Relaxed structures from a DFT study of the reaction Ru(CO)5* → Ru(CO)4* + CO* on Al-terminated RuAl(100) precovered with 6.2 CH3 per nm²

They can include metastable forms and reference structures, such as a clean host or a free molecule. Learned potentials proposed many of the starting structures, and made any amorphous part.

A slab (Al72C10H30Ru54), relaxed in rev-vdW-DF2 with the first 72 atoms held:
166
Lattice="12.6974 0 0 0 12.6974 0 0 0 27.5" pbc="T T F"
Al 0 0 6
Al 4.233 0 6
Al 8.465 0 6
Al 2.116 2.116 6
Al 6.349 2.116 6
Al 10.581 2.116 6
Al 0 4.233 6
Al 4.233 4.233 6
Al 8.465 4.233 6
Al 2.116 6.349 6
Al 6.349 6.349 6
Al 10.581 6.349 6
Al 0 8.465 6
Al 4.233 8.465 6
Al 8.465 8.465 6
Al 2.116 10.581 6
Al 6.349 10.581 6
Al 10.581 10.581 6
Ru 2.116 0 7.496
Ru 6.349 0 7.496
Ru 10.581 0 7.496
Ru 0 2.116 7.496
Ru 4.233 2.116 7.496
Ru 8.465 2.116 7.496
Ru 2.116 4.233 7.496
Ru 6.349 4.233 7.496
Ru 10.581 4.233 7.496
Ru 0 6.349 7.496
Ru 4.233 6.349 7.496
Ru 8.465 6.349 7.496
Ru 2.116 8.465 7.496
Ru 6.349 8.465 7.496
Ru 10.581 8.465 7.496
Ru 0 10.581 7.496
Ru 4.233 10.581 7.496
Ru 8.465 10.581 7.496
Al 0 0 8.993
Al 4.233 0 8.993
Al 8.465 0 8.993
Al 2.116 2.116 8.993
Al 6.349 2.116 8.993
Al 10.581 2.116 8.993
Al 0 4.233 8.993
Al 4.233 4.233 8.993
Al 8.465 4.233 8.993
Al 2.116 6.349 8.993
Al 6.349 6.349 8.993
Al 10.581 6.349 8.993
Al 0 8.465 8.993
Al 4.233 8.465 8.993
Al 8.465 8.465 8.993
Al 2.116 10.581 8.993
Al 6.349 10.581 8.993
Al 10.581 10.581 8.993
Ru 2.116 0 10.489
Ru 6.349 0 10.489
Ru 10.581 0 10.489
Ru 0 2.116 10.489
Ru 4.233 2.116 10.489
Ru 8.465 2.116 10.489
Ru 2.116 4.233 10.489
Ru 6.349 4.233 10.489
Ru 10.581 4.233 10.489
Ru 0 6.349 10.489
Ru 4.233 6.349 10.489
Ru 8.465 6.349 10.489
Ru 2.116 8.465 10.489
Ru 6.349 8.465 10.489
Ru 10.581 8.465 10.489
Ru 0 10.581 10.489
Ru 4.233 10.581 10.489
Ru 8.465 10.581 10.489
Al 8.46 0.008 11.959
Al 2.118 2.118 11.986
Al 6.351 2.122 11.989
Al 10.587 2.117 11.957
Al -0.001 4.232 11.987
Al 4.233 4.232 11.962
Al 8.46 4.232 11.975
Al 2.118 6.347 11.986
Al 6.351 6.342 11.988
Al 10.588 6.348 11.957
Al 0.002 8.466 11.979
Al 4.216 8.467 11.954
Al 8.46 8.457 11.959
Al 2.121 10.581 11.991
Al 6.356 10.581 11.983
Al 10.592 10.581 11.955
Al 0.002 12.696 11.979
Al 4.216 12.696 11.955
Ru 2.053 0 13.532
Ru 10.604 0 13.466
Ru 0.055 2.116 13.539
Ru 4.236 2.117 13.465
Ru 8.428 2.152 13.525
Ru 2.063 4.232 13.534
Ru 10.583 4.233 13.468
Ru 0.055 6.349 13.539
Ru 4.236 6.348 13.465
Ru 8.428 6.312 13.525
Ru 2.053 8.465 13.532
Ru 6.345 8.467 13.507
Ru 10.604 8.465 13.467
Ru 0.054 10.581 13.548
Ru 4.242 10.581 13.476
Ru 8.443 10.581 13.518
Ru 6.345 12.694 13.508
Ru 6.392 4.233 13.56
Al 4.199 0.002 14.715
Al 8.481 0.025 14.74
Al 10.593 2.12 14.714
Al 4.224 4.233 14.716
Al 10.593 6.345 14.714
Al 8.481 8.44 14.739
Al 4.199 8.462 14.714
Al 10.597 10.581 14.725
Al 12.665 0.003 15.089
Al 2.168 2.12 15.079
Al 6.31 2.104 15.074
Al 8.507 4.233 15.091
Al 12.654 4.232 15.086
Al 2.169 6.344 15.079
Al 6.31 6.362 15.074
Al 12.665 8.462 15.089
Al 2.169 10.581 15.078
Al 6.334 10.579 15.068
C 12.332 0.011 17.063
C 6.203 1.946 17.063
C 2.447 2.094 17.059
C 8.747 4.235 17.073
C 12.424 4.231 17.07
C 2.448 6.367 17.059
C 6.205 6.529 17.062
C 12.339 8.454 17.064
C 2.424 10.579 17.063
C 6.382 10.572 17.063
H 11.752 0.901 17.366
H 5.54 1.117 17.365
H 3.01 1.199 17.378
H 3.032 2.968 17.396
H 9.311 3.348 17.413
H 11.855 3.349 17.412
H 9.318 5.118 17.409
H 11.867 5.119 17.415
H 3.041 5.497 17.392
H 3.002 7.266 17.381
H 5.551 7.367 17.36
H 11.76 7.563 17.368
H 11.75 9.336 17.373
H 2.977 9.684 17.4
H 6.995 9.739 17.45
H 3.005 11.456 17.399
H 11.741 11.826 17.369
H 7.191 1.748 17.513
H 5.811 2.858 17.543
H 5.804 5.624 17.548
H 7.194 6.72 17.511
H 5.382 10.468 17.516
H 6.816 11.505 17.463
H 1.504 2.099 17.623
H 0.686 4.223 17.607
H 7.793 4.24 17.619
H 1.505 6.35 17.624
H 1.472 10.594 17.614
H 0.553 0.007 17.668
H 0.563 8.457 17.665
